Simulation summary

1. Ag3VSe2S2 [Cmm2]: r2SCAN+rVV10 bulk elastic modulus 26 GPa
2. YAgSb2 [P4/nmm]: r2SCAN Y 4d partial density of states at the Fermi level per eV per Y atom 0.21, Ag 4d partial density of states at the Fermi level per eV per Ag atom 0.055, Sb 5s partial density of states at the Fermi level per eV per Sb atom 0.026, Sb 5p partial density of states at the Fermi level per eV per Sb atom 0.35
3. Sc2MgCu2Au2Al [P-4m2]: r2SCAN NN Cu–Al separation 2.73 Å, NN Sc–Cu separation 2.73 Å, NN Sc–Au separation 2.77 Å, NN Mg–Au separation 2.81 Å
4. Mg₂VRh₃ [P4/mmm]: r2SCAN average atomic basin volume of magnesium from Bader analysis 5.1 Å^3, average atomic basin volume of vanadium from Bader analysis 9.5 Å^3, average atomic basin volume of rhodium from Bader analysis 22.0 Å^3
5. TiRhIrAl [F4̄3m]: r2SCAN average atomic basin volume of titanium from Bader analysis 8.7 Å^3, average atomic basin volume of rhodium from Bader analysis 19.0 Å^3, average atomic basin volume of iridium from Bader analysis 23.7 Å^3, average atomic basin volume of aluminum from Bader analysis 5.4 Å^3
6. SrAgAuGa2 [Imm2]: r2SCAN ρλ along the worst axis 17.7 ×10⁻¹⁶ Ω m²
7. UCoGe [Pnma]: r2SCAN C44 50.9 GPa, C55 66.0 GPa, C66 54.7 GPa
8. Tl₂AgCuS₂ [Ibam]: HSE06 theoretical minimum direct energy gap 1.14 eV, theoretical energy gap including spin-orbit interaction 0.82 eV, theoretical min. direct gap (incl. SOC) 1.03 eV
9. Zr2Ir2Au [P4/mbm]: r2SCAN CIELAB lightness 77, colour parameter a* -3, b* 5, chroma in the CIE L*a*b* colour space 6
10. Ti₆Ge₅ [Ibam]: r2SCAN C11 273 GPa, C12 90.7 GPa, C13 69.2 GPa, C22 292 GPa, C23 61.7 GPa, C33 247 GPa
11. NaPuCl₄ [P4/mmm]: r2SCAN+U spin splitting between the valence band edges 0.88 eV, opposite-spin CBM relative to the overall CBM 1.65 eV
12. Sc₃Cu₄Ge₄ [Immm]: r2SCAN interband part of Im ε(ω) at a photon energy of 3 eV 18, interband part of Im ε(ω) at a photon energy of 5 eV 9.1
13. C₁₄H₁₀BrN₃ [Cc]: r2SCAN r2SCAN gap without SOC 1.94 eV
14. Sr₅Au₂Ga [I4/mcm]: r2SCAN magnetization 0.011 T, degree of spin polarisation at the Fermi energy 15 %
15. La₁₄MgBi [P4/mmm]: r2SCAN density of states at the Fermi level with spin-orbit coupling 0.97 per eV per atom
16. Zr₈Co₂C [C2/m]: r2SCAN DOS(E_F) 0.93 per eV per atom
17. Zr₄AuGe [P4/mcc]: r2SCAN V/N 20.7 A^3/atom
18. Li₂BaCaP₂ [P3̄m1]: r2SCAN r2SCAN gap without SOC 1.06 eV
19. WFeRh₂ [P4/mmm]: r2SCAN E_form -0.11 eV/atom
20. Sr₃Pd₈Pt [R3̄m]: r2SCAN interband part of Im ε(ω) at a photon energy of 0.5 eV 64, interband part of Im ε(ω) at a photon energy of 0.75 eV 38, interband part of Im ε(ω) at a photon energy of 1 eV 43, interband part of Im ε(ω) at a photon energy of 1.25 eV 37, interband part of Im ε(ω) at a photon energy of 1.5 eV 24, interband part of Im ε(ω) at a photon energy of 2 eV 19
21. Al₂O₃ [C2/m]: r2SCAN NN Al–O separation 1.74 Å
22. Al4Si [I4/m]: r2SCAN average Al Bader charge 0.40 e, average Si Bader charge -1.61 e
23. SrPtBi2 [Cmmm]: r2SCAN+rVV10 reflectance at a wavelength of 450 nm 42 %, reflectance at a wavelength of 550 nm 47 %, reflectance at a wavelength of 633 nm 50 %, reflectance at a wavelength of 650 nm 50 %
24. BaNb₃O₇N [Cm]: r2SCAN m_e* (DOS) 1.8 m₀, effective density of states for electrons at T = 300 K 6e+19 per cm³, gap to the next-higher conduction band 0.27 eV, effective mass of a hole (m*_h) 2.4 m₀, m*_DOS,h 6.0 m₀, effective density of states for holes at T = 300 K 3.7e+20 per cm³